Within r2SCAN, an In atom (bonded to 6 O; 3.14 Å from the defect) at interstitial H (charge -1; as a hydroxyl; nearest metals Ga at 2.4 Å, In at 2.7 Å, In at 2.9 Å, Zn at 2.9 Å and In at 3.1 Å) in amorphous In-Ga-Zn oxide (In:Ga:Zn = 2:1:1) (remark: such values missed their lab check, which had only other elements; a learned potential made the glass; the structure isn't a minimum in HSE06; it may ionize in a larger cell; metals trap two of the electrons, and in HSE06 such forms are almost never as stable as charge +1; includes a lasting rearrangement of the glass) is found to have a C_Q(¹¹⁵In) of 227 MHz and a quadrupole asymmetry parameter η of 0.73.

Within r2SCAN with semicore states, an In atom (bonded to 5 O at 2.07 to 2.32 Å) in a-InGaZnO4 model prepared by cooling at 270 K/ps (defect-free quenched configuration #6) (remark: such values missed their lab check, which had only other elements; a learned potential made the glass) is found to have a C_Q(¹¹⁵In) of -314 MHz.

An In atom (bonded to 6 O at 2.07 to 2.52 Å) in amorphous In-Ga mixed oxide with a molar In-to-Ga ratio of 1:1 (defect-free quenched configuration #2) was studied in r2SCAN with semicore states (remark: such values missed their lab check, which had only other elements; a learned potential made the glass), where its C_Q(¹¹⁵In) equals 167 MHz.

An In atom (with a share of the trapped electrons; neighbours O at 2.03, 2.23, 2.25, 2.25 and 2.30 Å; nearest metal Zn at 2.79 Å; 2.03 Å from the defect) at an O vacancy (charge 0; the missing O was bonded to 3 In and 1 Zn; nearest metals Zn at 1.6 Å, In at 2.0 Å, In at 2.2 Å, In at 2.4 Å and In at 3.6 Å) in amorphous In-Ga-Zn-O (In:Ga:Zn = 5:1:3) was studied in HSE06 on r2SCAN geometries (remark: such values missed their lab check, which had only other elements; a learned potential made the glass; it may ionize in a larger cell), where its C_Q(¹¹⁵In) equals -168 MHz and its quadrupole asymmetry parameter η equals 0.71.

An In atom (bonded to 6 O at 2.09 to 2.32 Å) in amorphous In-Ga-Zn oxide (In:Ga:Zn = 3:1:2) (defect-free, quenched sample 5) was studied in LAK on r2SCAN geometries (remark: such values missed their lab check, which had only other elements; a learned potential made the glass), where its C_Q(¹¹⁵In) equals -266 MHz.

Within HSE06 on r2SCAN geometries, an In atom (bonded to 5 O; 2.61 Å from the defect) at an O vacancy (charge +2; the missing O was bonded to 3 In; nearest metals In at 2.2 Å, In at 2.4 Å, In at 2.6 Å, In at 3.2 Å and In at 3.6 Å) in In2O3 in the amorphous state (remark: such values missed their lab check, which had only other elements; a learned potential made the glass) is found to have a C_Q(¹¹⁵In) of 375 MHz.

Within LAK on r2SCAN geometries, an In atom (bonded to 5 O and 1 H; to 5 O without the defect; 1.94 Å from the defect) at an O vacancy holding one H (charge +1; as H on metal; the missing O was bonded to 1 In, 2 Ga and 1 Zn; nearest metals Zn at 1.9 Å, In at 2.0 Å, Ga at 2.4 Å, Ga at 2.9 Å and Ga at 3.2 Å) in amorphous In-Ga-Zn-O (In:Ga:Zn = 1:2:1) (remark: such values missed their lab check, which had only other elements; a learned potential made the glass; includes a lasting rearrangement of the glass; the sign means little, as η is near 1) is found to have a C_Q(¹¹⁵In) of -92 MHz.

Within LAK on r2SCAN geometries, an In atom (bonded to 5 O and 1 H; to 5 O without the defect; 1.90 Å from the defect) at an O vacancy holding two H (charge 0; as two H on metals; the missing O was bonded to 3 In; nearest metals In at 2.0 Å, In at 2.3 Å, In at 2.8 Å, Zn at 3.5 Å and Zn at 3.6 Å) in amorphous In-Zn oxide (In:Zn = 1:5) (remark: such values missed their lab check, which had only other elements; a learned potential made the glass) is found to have a C_Q(¹¹⁵In) of 113 MHz.

An In atom (with a share of the trapped electrons; neighbours O at 2.03, 2.21, 2.52 and 2.55 Å; nearest metal Ga at 2.59 Å; 2.82 Å from the defect) at an O vacancy holding one H (charge -1; as H on metal; the missing O was bonded to 3 Ga; nearest metals Ga at 1.8 Å, Ga at 2.0 Å, Ga at 2.3 Å, In at 2.8 Å and Ga at 2.9 Å) in amorphous In-Ga-Zn-O (In:Ga:Zn = 1:4:1) was studied in LAK on r2SCAN geometries (remark: such values missed their lab check, which had only other elements; a learned potential made the glass; metals trap two of the electrons, and in HSE06 such forms are almost never as stable as charge +1; includes a lasting rearrangement of the glass), where its C_Q(¹¹⁵In) equals -525 MHz and its quadrupole asymmetry parameter η equals 0.75.

An In atom (bonded to 6 O at 2.11 to 2.24 Å) in amorphous In-Ga mixed oxide with a molar In-to-Ga ratio of 3:1 (defect-free quenched configuration #4) was studied in r2SCAN (remark: such values missed their lab check, which had only other elements; a learned potential made the glass), where its C_Q(¹¹⁵In) equals 166 MHz and its quadrupole asymmetry parameter η equals 0.85.

Within HSE06 on r2SCAN geometries, an In atom (bonded to 5 O; to 6 O without the defect; 2.29 Å from the defect) at an O vacancy holding one H (charge -1; as H on metal; the missing O was bonded to 3 In and 1 Ga; nearest metals Ga at 1.6 Å, In at 1.7 Å, In at 2.3 Å, In at 2.5 Å and Ga at 3.7 Å) in amorphous In-Ga-Zn-O (In:Ga:Zn = 3:2:1) (remark: such values missed their lab check, which had only other elements; a learned potential made the glass; it may ionize in a larger cell; metals trap two of the electrons, and in HSE06 such forms are almost never as stable as charge +1) is found to have a C_Q(¹¹⁵In) of -224 MHz.

Within LAK on r2SCAN geometries, an In atom (bonded to 5 O; 3.87 Å from the defect) (the lower in coupling of 2 such) at an O vacancy (charge 0; the missing O was bonded to 1 In and 2 Ga; nearest metals Ga at 1.4 Å, In at 1.9 Å, Ga at 2.0 Å, In at 3.5 Å and In at 3.6 Å) in amorphous In-Ga-Zn-O (In:Ga:Zn = 4:1:1) (remark: such values missed their lab check, which had only other elements; a learned potential made the glass) is found to have a C_Q(¹¹⁵In) of -156 MHz.